the aqueous cleavage of the Si-O bond of Si(OSiH3)2F-OSiH3 (a cluster model of SiO2) by NH3, 3 further explicit waters, etchant at 1 mol/L, associative path; PBE0-D3(BJ)/SMD//B3LYP-D4 (remark: this method missed its lab check); ΔG‡(25 °C, largest rise from reactants or any earlier minimum): 78.5 kJ/mol; decadic logarithm of the Eyring–Polanyi rate per bond in s⁻¹ at 25 °C with etchant at 1 mol dm⁻³: -1.0
the aqueous cleavage of the Si-O bond of Si(OSiH3)(OH)2-OSiH3 (a cluster model of SiO2) by water, 3 further explicit waters, in pure water, an alternative to the lowest path found, associative path; ωB97M-V/SMD//B3LYP-D4 (remark: this method missed its lab check); ΔG‡(25 °C, largest rise from reactants or any earlier minimum): 93.7 kJ/mol
Si-Cl cleavage reaction between the HF2⁻ anion and halogen-etched silicon in aqueous media (cluster model: Si(SiH3)3-Cl), 3 further explicit waters, etchant at 1 mol/L, direct path with no adduct; LC-ωPBE-D3(BJ)/SMD//B3LYP-D4 (remark: this method missed its lab check; rough, as its top isn't a saddle); largest free energy barrier at 25 °C measured from the reactants or any preceding on- or off-pathway minimum: 56.9 kJ/mol; decadic logarithm of the Eyring–Polanyi rate per bond in s⁻¹ at 25 °C with etchant at 1 mol dm⁻³: 2.8
aqueous cleavage of the Si-O bond of Si(OSiH3)2(OH)-OSiH3 (a cluster model of SiO2) by water (helped by NH4⁺), 3 further explicit waters, etchant at 1 mol/L, an alternative to the lowest path found, associative path; ωB97M-V/SMD//B3LYP-D4 (remark: this method missed its lab check); ΔG‡(25 °C, largest rise from reactants or any earlier minimum): 99.1 kJ/mol
the aqueous cleavage of the Si-H bond of Si(OSiH3)(SiH3)(OH)-H (a cluster model of silicon with oxygen) by OH⁻, 3 further explicit waters, etchant at 1 mol/L, an alternative to the lowest path found, associative path; PBE0-D3(BJ)/SMD//B3LYP-D4 (remark: this method missed its lab check); ΔG‡(25 °C, largest rise from reactants or any earlier minimum): 44.9 kJ/mol
aqueous-phase Si–C scission by HF2⁻ in the Si(OH)3-C(SiH3)3 cluster model of SiC or SiCO, 3 further explicit waters, etchant at 1 mol/L, associative path; ωB97M-V/SMD//B3LYP-D4 (remark: this method missed its lab check); ΔG‡(25 °C, largest rise from reactants or any earlier minimum): 83.4 kJ/mol; decadic logarithm of the Eyring–Polanyi rate per bond in s⁻¹ at 25 °C with etchant at 1 mol dm⁻³: -1.8; log10 of the dilute-limit bimolecular TST rate constant per bond in M⁻¹ s⁻¹ at 25 °C: -1.8
aqueous cleavage of the Sn-O bond of Sn(OH)3-OSn(OH)3 (a cluster model of SnO2) by oxalic acid, 3 further explicit waters, etchant at 1 mol/L, a path on which the metal first binds the new group; ωB97M-V/SMD//B3LYP-D4 (remark: this method missed its lab check; rough, as its top isn't a saddle; the metal has fewer neighbors than in many solids, so may react far more easily than its film; the metal may hold too few waters; ωB97M-V's barriers on metals are below measured ones; forms with a further bridge, which can be much lower, were left out); ΔG‡(25 °C, largest rise from reactants or any earlier minimum): 54.9 kJ/mol; decadic logarithm of the Eyring–Polanyi rate per bond in s⁻¹ at 25 °C with etchant at 1 mol dm⁻³: 3.2
cleavage of the Si–Si bond in the Si cluster model Si(OH)3-SiH3 by aqueous HF2⁻, 3 further explicit waters, etchant at 1 mol/L, associative path; DLPNO-CCSD(T)/CBS//B3LYP-D4 plus ωB97M-V/SMD solvation (remark: this method missed its lab check); ΔG‡(25 °C, largest rise from reactants or any earlier minimum): 55.4 kJ/mol; decadic logarithm of the Eyring–Polanyi rate per bond in s⁻¹ at 25 °C with etchant at 1 mol dm⁻³: 3.1
aqueous cleavage of the Si-O bond of Si(OH)3-OAs(OH)2 (a cluster model of arsenic-doped oxide) by HF with H3O⁺, 3 further explicit waters, etchant at 1 mol/L, its parts already together, associative path; ωB97M-V/SMD//B3LYP-D4 (remark: this method missed its lab check); ΔG‡(25 °C, largest rise from reactants or any earlier minimum): 50.6 kJ/mol; log10 of the Eyring rate constant per bond (s⁻¹) at 25 °C and 1 M preassociated etchant: 3.9
Si–H bond cleavage in Si(OH)F2-H by HF in aqueous solution, 3 further explicit waters, etchant at 1 mol/L, an alternative to the lowest path found, associative path; ωB97M-V/SMD//B3LYP-D4 (remark: this method missed its lab check); ΔG‡(25 °C, largest rise from reactants or any earlier minimum): 70.0 kJ/mol
Si nitride Si-N bond cleavage by HF + H3O⁺ (Si(NH2)2(OH)-NHSiH3 cluster, water as solvent), 3 further explicit waters, etchant at 1 mol/L, its parts already together, associative path; LC-ωPBE-D3(BJ)/SMD//B3LYP-D4 (remark: this method missed its lab check; probably overstates the barrier, as another protonated group would leave first; ωB97M-V's Si-N barriers are far below those from measured etch rates); ΔG‡(25 °C, largest rise from reactants or any earlier minimum): 30.8 kJ/mol; log10 of the Eyring rate constant per bond (s⁻¹) at 25 °C and 1 M preassociated etchant: 7.4
attack of aqueous HF2⁻ on the SiGeSn cluster model Si(SiH3)(SnH3)(OH)-SiH3 with cleavage of the Si–Si bond, 3 further explicit waters, etchant at 1 mol/L, an alternative to the lowest path found, associative path; ωB97M-V/C-PCM//B3LYP-D4 (remark: this method missed its lab check; rough, as a constrained structure stands in for a saddle); ΔG‡(25 °C, largest rise from reactants or any earlier minimum): 90.4 kJ/mol
aqueous-phase water attack that breaks the Si-N bond of the Si oxynitride model cluster Si(OSiH3)2(OH)-NHSiH3, 3 further explicit waters, in pure water, an alternative to the lowest path found, associative path; ωB97M-V/SMD//B3LYP-D4 (remark: this method missed its lab check; ωB97M-V's Si-N barriers are far below those from measured etch rates); ΔG‡(25 °C, largest rise from reactants or any earlier minimum): 83.1 kJ/mol
aqueous oxidation of the Si-H bond of Si(BH3⁻)(SiH3)(OH)-H (a cluster model of silicon with boron) by peracetic acid, 3 further explicit waters, etchant at 1 mol/L, one-step oxidation; ωB97M-V/C-PCM//B3LYP-D4 (remark: this method missed its lab check; B3LYP-D4 and ωB97M-V disagree, so the saddle may be misplaced); ΔG‡(25 °C, largest rise from reactants or any earlier minimum): 106.5 kJ/mol; decadic logarithm of the Eyring–Polanyi rate per bond in s⁻¹ at 25 °C with etchant at 1 mol dm⁻³: -5.9
hydrolysis of the Si–C bond in Si(CH2SiH3)(OH)2-CH2SiH3 (a cluster model of SiC or SiCO) by water in aqueous solution, 3 further explicit waters, in pure water, direct path with no adduct; ωB97M-V/SMD//B3LYP-D4 (remark: this method missed its lab check); ΔG‡(25 °C, largest rise from reactants or any earlier minimum): 189.2 kJ/mol; lg(k/s⁻¹) per bond from Eyring theory in pure H2O at 25 °C: -20.3
aqueous-phase Si–C scission by OH⁻ in the Si(CH2SiH3)F2-CH2SiH3 cluster model of SiC or SiCO, 3 further explicit waters, etchant at 1 mol/L, associative path; r2SCAN-D4/SMD//B3LYP-D4 (remark: this method missed its lab check); ΔG‡(25 °C, largest rise from reactants or any earlier minimum): 113.5 kJ/mol; decadic logarithm of the Eyring–Polanyi rate per bond in s⁻¹ at 25 °C with etchant at 1 mol dm⁻³: -7.1